Computed values

Crystal & System & Functional & Remark & Al 2p3/2 core-level shift with respect to the substrate line [eV] & Al 2p3/2 initial-state shift vs. the substrate line [eV] & Al 2p3/2 core-level shift from the substrate line (final-state part only) [eV] \\
\hline
amorphous Al2O3 with 7.2 OH per nm² & surface Al atom (bonded to 4 O; 3.0 Å below the adsorbate-free surface's top heavy atom) beside reacted Zr(NEtMe)4 (turned into C12H33N4Zr (with H from the slab, on O)), coverage 0.45 per nm² & r2SCAN ΔSCF on r2SCAN+rVV10 geometries & its lab check passed, but had no case like this; one small patch, and a learned potential made the glass; the surface is metastable, as it has a lower form; other products may be lower & 0.09 & -0.02 & 0.11 \\